{"compound": "Zn2TiTe4", "space_group": "Pnnm", "method": "r²SCAN+rVV10", "computed energy band gap [eV]": 0.00}
{"compound": "BaSiF6", "space_group": "R-3m", "method": "HSE", "computed energy band gap [eV]": 10.17}
{"compound": "CuIn2GeO6", "space_group": "Amm2", "method": "r²SCAN", "computed energy band gap [eV]": 0.00}
{"compound": "CsLi3TiS4", "space_group": "P-1", "method": "HSEsol", "computed energy band gap [eV]": 3.42}
{"compound": "α-B2O3", "space_group": "P3121", "method": "r²SCANh", "computed energy band gap [eV]": 8.37, "lab value": "band gap 9.0 eV (α, hexagonal)"}
{"compound": "Cs3(AsF6)F", "space_group": "P4/mbm", "method": "HSE", "computed energy band gap [eV]": 1.84}
{"compound": "CuZrO3", "space_group": "Pnma", "method": "HSE", "computed energy band gap [eV]": 3.36}
{"compound": "Mn4Cu2AlGe", "space_group": "I4mm", "method": "r²SCAN", "computed energy band gap [eV]": 0.00}
{"compound": "TiCrSi2", "space_group": "Pnma", "method": "r²SCAN", "computed energy band gap [eV]": 0.00}
{"compound": "NbO2", "space_group": "I41/amd", "method": "r²SCANh", "computed energy band gap [eV]": 0.00, "lab value": "NbO2 (I41/a): band gap 0.88 eV"}
{"compound": "CeThO4", "space_group": "P4/mmm", "method": "HSE", "computed energy band gap [eV]": 3.25}
{"compound": "KTlBr4", "space_group": "Pnna", "method": "DD-r²SCANH with spin-orbit coupling", "computed energy band gap [eV]": 3.77}